Calculated properties

Within r²SCAN, an O vacancy defect in α-Al2O3 (charge state 0) (remark: the vacancy's electrons may be shared out unevenly) is found to have an Al Bader charge (mean of 2 atoms, 1.8 Å from defect centre) of 1.83 e, an Al Bader charge (mean of 2 atoms, 2.0 Å from defect centre) of 2.44 e, an O Bader charge (mean of 2 atoms, 2.5 Å from defect centre) of -1.70 e, an O Bader charge (mean of 2 atoms, 2.6 Å from defect centre) of -1.70 e, an O Bader charge (mean of 4 atoms, 2.7 Å from defect centre) of -1.68 e and an O Bader charge (mean of 4 atoms, 2.9 Å from defect centre) of -1.68 e.